Simulation summary

| Crystal | Method | Remark | Result |
|---|---|---|---|
| amorphous Hf55Zr38Pb7 oxide | r²SCAN with HSE06's shift | a learned potential made the glass | theoretical E$_{Tauc}$ 4.86 eV; optical constant n at 633 nm 2.148 |
| amorphous Y$_2$O$_3$-doped Al$_2$O$_3$ (16 mol% Y$_2$O$_3$) | r²SCAN with HSE06's shift | a learned potential made the glass | theoretical E$_{Tauc}$ 5.93 eV; optical constant n at 633 nm 1.740 |
| a-SnO$_2$-In$_2$O$_3$-GeO$_2$ (molar ratio 59.4:21.2:19.4) | r²SCAN with HSE06's shift | a learned potential made the glass | theoretical E$_{Tauc}$ 2.36 eV; optical constant n at 633 nm 2.055 |
| amorphous Hf77Al23 oxide | r²SCAN with HSE06's shift | a learned potential made the glass | theoretical E$_{Tauc}$ 5.55 eV; optical constant n at 633 nm 2.021 |
| amorphous Si24Ge16S44Se16 | r²SCAN with HSE06's shift | a learned potential made the glass; this method failed a lab check: Tauc gap, between like materials | theoretical E$_{Tauc}$ 1.89 eV |
| amorphous Si29Ga22Ge17Te32 | r²SCAN with HSE06's shift | a learned potential made the glass; this method failed a lab check: Tauc gap, between like materials | theoretical E$_{Tauc}$ 0.733 eV |
| amorphous Si87Ba7Al6 oxynitride with 65% N | r²SCAN with HSE06's shift | a learned potential made the glass | theoretical E$_{Tauc}$ 4.73 eV; optical constant n at 633 nm 1.889 |
| a-Te$_{64}$Ge$_{22}$Si$_{14}$ | r²SCAN with HSE06's shift | a learned potential made the glass; this method failed a lab check: Tauc gap, between like materials | theoretical E$_{Tauc}$ 0.659 eV |
| a-Mg$_{0.5}$Si$_{0.5}$O$_{0.75}$N$_{0.5}$ | r²SCAN with HSE06's shift | a learned potential made the glass | theoretical E$_{Tauc}$ 4.49 eV; optical constant n at 633 nm 1.777 |
| a-Te$_{55}$Si$_{45}$ | r²SCAN with HSE06's shift | a learned potential made the glass; this method failed a lab check: Tauc gap, between like materials | theoretical E$_{Tauc}$ 1.17 eV |
| amorphous Si45Al37La18 oxide | r²SCAN with HSE06's shift | a learned potential made the glass | theoretical E$_{Tauc}$ 6.36 eV; optical constant n at 633 nm 1.661 |
| a-Ta$_2$O$_5$-WO$_3$-BaO-TiO$_2$ (molar ratio 19.8:37.1:22.8:20.4) | r²SCAN with HSE06's shift | a learned potential made the glass | theoretical E$_{Tauc}$ 4.32 eV; optical constant n at 633 nm 1.939 |
| a-Se$_{63}$Ge$_{25}$Ga$_{12}$ | r²SCAN with HSE06's shift | a learned potential made the glass; this method failed a lab check: Tauc gap, between like materials | theoretical E$_{Tauc}$ 1.50 eV |
| a-Si$_{0.65}$Al$_{0.35}$O$_{0.48}$N$_{0.9}$ | r²SCAN with HSE06's shift | a learned potential made the glass | theoretical E$_{Tauc}$ 4.78 eV; optical constant n at 633 nm 1.907 |
| a-SnO$_2$-SiO$_2$-ZnO-In$_2$O$_3$ (molar ratio 50.5:30.9:15.5:3.1) | r²SCAN with HSE06's shift | a learned potential made the glass | theoretical E$_{Tauc}$ 3.13 eV; optical constant n at 633 nm 1.864 |
| a-Hf$_{0.83}$Al$_{0.17}$O$_{0.77}$N$_{0.77}$ | r²SCAN with HSE06's shift | a learned potential made the glass | theoretical E$_{Tauc}$ 3.43 eV; optical constant n at 633 nm 2.405 |
| a-SiO$_2$-Al$_2$O$_3$-Li$_2$O-BaO (molar ratio 61:18.8:11:9.1) | r²SCAN with HSE06's shift | a learned potential made the glass | theoretical E$_{Tauc}$ 6.30 eV; optical constant n at 633 nm 1.570 |
| amorphous In57Si25W18 oxide | r²SCAN with HSE06's shift | a learned potential made the glass | theoretical E$_{Tauc}$ 3.85 eV; optical constant n at 633 nm 1.914 |
| a-Al$_2$O$_3$-CaO-SiO$_2$ (molar ratio 31.6:39.5:28.9) | r²SCAN with HSE06's shift | a learned potential made the glass | theoretical E$_{Tauc}$ 5.90 eV; optical constant n at 633 nm 1.648 |
| amorphous Nb38La27Ge23Ti12 oxide | r²SCAN with HSE06's shift | a learned potential made the glass | theoretical E$_{Tauc}$ 4.53 eV; optical constant n at 633 nm 2.042 |
| a-SiO$_2$-B$_2$O$_3$-SrO (molar ratio 69:14.9:16.1) | r²SCAN with HSE06's shift | a learned potential made the glass | theoretical E$_{Tauc}$ 7.19 eV; optical constant n at 633 nm 1.506 |
| amorphous Si75B25 oxynitride with 19% N | r²SCAN with HSE06's shift | a learned potential made the glass | theoretical E$_{Tauc}$ 6.19 eV; optical constant n at 633 nm 1.550 |
| amorphous Hf44Zr11Te45 oxide | r²SCAN with HSE06's shift | a learned potential made the glass | theoretical E$_{Tauc}$ 3.95 eV; optical constant n at 633 nm 2.111 |
| a-SiO$_2$-TiO$_2$-CaO (molar ratio 62:22:16) | r²SCAN with HSE06's shift | a learned potential made the glass | theoretical E$_{Tauc}$ 4.67 eV; optical constant n at 633 nm 1.703 |